DFT results

Calculations on MoN₂Na₄O₂ in P1̄, triclinic with HSE06 hybrid DFT yield a computed band gap E_g of 3.5 eV. Calculations on K2ZnMnF6 in Fm-3m with r2SCAN+SOC yield a magnetic anisotropy energy density of -0.038 MJ/m³ and an anisotropy energy E_ani of -0.033 meV per magnetic atom. With r2SCAN meta-GGA, we obtain for Ir₂NiZr in P4/mmm, tetragonal an ε_1 at 633 nm of 10 and an ε_2 at 633 nm of 23. Calculations on Mg2PtIn in P63/mmc with r2SCAN meta-GGA yield an ε_1 at 633 nm of 0.02 and an ε_2 at 633 nm of 20. Calculations on NaCmBr₄ in P1̄, triclinic with r2SCAN+rVV10 yield a d_NN(Cm–Br) of 2.80 Å and a shortest Na–Br distance of 2.90 Å. Calculations on Mg5Ag2 in C2/c with r2SCAN meta-GGA yield an average Bader volume of Mg of 9.0 Å^3 and an average Bader volume of Ag of 47.2 Å^3. With r2SCAN meta-GGA, we obtain for Co₆Fe₆P₇Y₂ in P6̄, hexagonal a magnetization M of 0.2 μB per atom. Calculations on CrRh₉Sc₂ in P4/mmm, tetragonal with r2SCAN meta-GGA yield a V_zz(Sc) of 0.12 ×10²¹ V/m², a η_Q(Sc) of 0.00, a magnitude of C_Q(Sc) of 0.638 MHz, a max. NQR freq. (Sc) of 0.137 MHz, a V_zz(Cr) of -0.41 ×10²¹ V/m² and a η_Q(Cr) of 0.00. With r2SCAN meta-GGA, we obtain for ordered HfSb₀.₅As₀.₅ in R3m, rhombohedral a C11 of 182 GPa, a C12 of 69.1 GPa, a C13 of 96.9 GPa, a C33 of 195 GPa, a C44 of 100 GPa and a C14 of -20.3 GPa. Calculations on TaNb4S8 in P63/mmc with r2SCAN meta-GGA yield a magnetization of 0.052 T and a spin polarization of the density of states at the Fermi level of 87 %. With r2SCAN meta-GGA, we obtain for ordered Zr₀.₅Ti₀.₅Sb₀.₅As₀.₅ in P6̄m2, hexagonal a DOS at the Fermi level of 0.36 per eV per atom. With r2SCAN+rVV10, we obtain for CNbTaTe₂ in P3m1, trigonal a ρλ figure of merit along the worst transport axis of 200 ×10⁻¹⁶ Ω m². Calculations on CuSb₃Ti₅ in P6₃/mcm, hexagonal with r2SCAN meta-GGA yield a D(E_F) with spin-orbit interaction of 0.53 per eV per atom. With r2SCAN meta-GGA, we obtain for Au₄Ca₃In₄ in Immm, orthorhombic a rigidity modulus of 20.6 GPa, a Young's modulus of 56.2 GPa, a Poisson's ratio of 0.36, a crystal density of 8.67 g/cm3, a bulk modulus of elasticity of 69.3 GPa and an elastic anisotropy (universal index) of 1.1. Calculations on C15 Co₂Ta with r2SCAN meta-GGA yield an average Bader volume of Ta of 14.6 Å^3 and an average Bader volume of Co of 12.0 Å^3. Calculations on ordered BaSe₀.₂₅S₀.₇₅ in P2/m, monoclinic with r2SCAN+rVV10 yield a bandgap pressure coefficient α_P of -23.1 meV/GPa, a computed change in band gap per unit volumetric strain of 0.99 eV, a computed direct-gap volume deformation potential a_V of 0.92 eV and a bulk modulus of elasticity of 42.8 GPa. Calculations on Cr₂GeMnSe₆ in R3, rhombohedral with r2SCAN meta-GGA yield a bulk modulus B_0 of 75 GPa. Calculations on F₇Tl₃W in R3m, rhombohedral with HSE06 hybrid DFT yield a computed band gap E_g of 1.3 eV. With r2SCAN+rVV10, we obtain for disilver selenide (Ag₂Se) in P4/nmm, tetragonal an average Bader volume of Ag of 21.6 Å^3 and an average Bader volume of Se of 26.5 Å^3. Calculations on Li3AlH6 in P21/c with HSE06 hybrid DFT yield a computed minimum vertical gap between the valence and conduction bands of 4.87 eV and a computed band gap with SOC of 4.44 eV. Calculations on VAgAu6 in P4/mmm with r2SCAN meta-GGA yield a plasma energy ħω_p of 2.84 eV, an rms Fermi velocity ⟨v_F²⟩^(1/2) of 2.85 ×10⁵ m/s, a ρλ of 18.8 ×10⁻¹⁶ Ω m², a smallest intraband plasma frequency of 2.11 eV, a ħω_p (max) of 3.14 eV and a best-axis ρλ of 15.2 ×10⁻¹⁶ Ω m². Calculations on Ni2Pt9Zn in P4/mmm with r2SCAN meta-GGA yield a V_zz(Zn) of 0.05 ×10²¹ V/m², a η_Q(Zn) of 0.00, a magnitude of C_Q(Zn) of 0.143 MHz and a max. NQR freq. (Zn) of 0.043 MHz. With r2SCAN meta-GGA, we obtain for IrNiSi₂Y in I4̄m2, tetragonal (remark: metallic, and in good metals electrons carry most of the heat) a B/G of 1.85, a longitudinal acoustic velocity of 5.75 km/s, a sound velocity v_T (shear mode) of 3.23 km/s, a Debye-averaged speed of sound of 3.59 km/s, a Debye temperature of 427 K and a minimum phonon thermal conductivity of 1.1 W m⁻¹ K⁻¹. With r2SCAN meta-GGA, we obtain for F₈Gd₂Ra in C2/m, monoclinic a shortest Gd–F distance of 2.29 Å and a shortest Ra–F distance of 2.80 Å.